Calculated properties

Within G0W0@ωB97X-D3(BJ)//ωB97X-D3(BJ), gaseous (COF)2 (name: oxalyl fluoride) is found to have an ionization energy of occupied level 7, counted from the highest, degenerate levels grouped of 18.2 eV, an ionization energy of occupied level 8, counted from the highest, degenerate levels grouped of 18.3 eV, an ionization energy of occupied level 9, counted from the highest, degenerate levels grouped of 18.7 eV and an ionization energy of occupied level 10, counted from the highest, degenerate levels grouped of 19.3 eV. Within G0W0@ωB97X-D3(BJ)//ωB97X-D3(BJ), gaseous PdCp(allyl) (name: (allyl)(cyclopentadienyl)palladium) (remark: not checked against measurements) is found to have an ionization energy of occupied level 7, counted from the highest, degenerate levels grouped of 10.9 eV, an ionization energy of occupied level 8, counted from the highest, degenerate levels grouped of 11.3 eV, an ionization energy of occupied level 9, counted from the highest, degenerate levels grouped of 12.7 eV, an ionization energy of occupied level 10, counted from the highest, degenerate levels grouped of 13.1 eV, an ionization energy of occupied level 11, counted from the highest, degenerate levels grouped of 13.4 eV and an ionization energy of occupied level 12, counted from the highest, degenerate levels grouped of 13.6 eV.